Computed values

Q: What does PBEsol give for As_Te in Pb3S2Te [P-3m1] (on 1 of 4 sublattice sites)?
A: The theoretical HOMO-LUMO gap is 0.000 eV.